DFT results

We ran DFT (r2SCAN) on tetragonal Y3Si2 [P4/mbm] and found that its energy of formation is -0.80 eV per atom. When the (010) surface of Co6Ga5Ge [Cmmm] (18.1 Å film) is calculated with DFT-PBEsol, the mean distance to the nearest neighbour is 2.420 Å, the distance between the film's outermost nuclei is 16.68 Å and the shortest distance between two atoms is 2.321 Å. When a (101) film of WSi (around 11 angstroms thick, outermost silicon swapped out for aluminum) is calculated with hybrid DFT (HSE06), the density of states within about 0.2 eV of the Fermi level is 0.353 states/eV per atom. When Sn substituting for Al in Ga3AlP3Sb [Amm2] (1 in 4) is calculated with hybrid DFT (HSE06), the substitution energy is 2.10 eV. We ran DFT-PBEsol on the (110) cubic MoCoSi surface [F-43m] (9.7 Å slab) and found that its surface energy is 2.10 J/m². When the (100) orthorhombic Ag2GeO3 surface [Cmc21] (14.5 Å slab) is calculated with DFT (r2SCAN), the mean distance to the nearest neighbour is 1.907 Å, the distance between the film's outermost nuclei is 12.84 Å and the shortest distance between two atoms is 1.736 Å. When a neutral copper vacancy (site 4 of 4) in triclinic Au3Cu7 [P-1] (supercell size: 30 atoms, chemical potential limit: Cu-rich) is calculated with DFT-PBEsol, the defect formation energy is 0.86 eV. We ran AM05 on rhodium incorporated on the nickel sublattice (14-fold site) in rhombohedral Ti3Ni4 [R-3] (1-in-16 replacement) (remark: doubtful: it includes the strain energy of another functional's geometry) and found that its substitution energy is -0.90 eV. When the (10-11) rhombohedral Y4Rh2Au surface [R-3m] (12.4 Å slab) is calculated with r2SCAN+SOC, the work function is 2.94 eV. We ran DFT (LDA) on gallium incorporated on the germanium sublattice in rhombohedral K4Au7Ge2 [R-3m] (1-in-4 replacement) and found that its density of states within about 0.4 eV of the Fermi level is 0.252 states/eV per atom. We ran hybrid DFT (HSE06) on a neutral gallium vacancy (next to 8 Ga and 4 Hf) in tetragonal HfZrGa6 [P4/mmm] (32-site supercell) and found that its density of states within about 0.4 eV of the Fermi level is 0.302 states/eV per atom. We ran HSEsol on the (101) tetragonal Rb2TeBr6 surface [I4/m] (12.4 Å slab) and found that its electron affinity is 3.70 eV. When Co3Cu4 [R3m] is calculated with DFT-PBEsol, the net moment is 0.67 μB per atom. When a neutral oxygen vacancy in tetragonal Na2TlNbO4 [I-42m] (32-site supercell) is calculated with DFT (r2SCAN), the mean outward shift of the defect site's first shell of neighbours is 0.020 Å and the largest shift of a host atom is 0.351 Å. We ran SG4 on carbon incorporated on the nitrogen sublattice (next to 1 Al and 3 In) in rhombohedral InAlN2 [R3m] (1-in-16 replacement) and found that its substitution energy is 3.52 eV. When orthorhombic MoMn2B4 [Immm] is calculated with HISS, the net moment is 0.82 μB per atom.